{"compound": "RuMoCr", "space_group": "Imma, no. 74", "method": "r²SCAN", "remark": "doubtful", "mixing enthalpy with respect to Fd3̄m Cr₂Ru and Fd3̄m Mo₂Ru [meV atom⁻¹]": 27.29}